CoCu2 (P-3m1) (+1.5% biaxial strain in the (0001) plane) was studied in DFT (r2SCAN), where its near-Fermi-level density of states (DOS, window half-width ≈ 0.2 eV) equals 0.575 states/eV per atom, its mean carrier speed at the Fermi energy equals 5.100 10⁵ m/s, its spin polarisation in the vicinity of the Fermi level equals -53.08 % and its maximum atom-resolved spin moment equals 1.968 μB.
Within DFT (r2SCAN), La4Si2O (I4/mmm, no. 139) is found to have an average volume per atom of 26.9 Å³ per atom.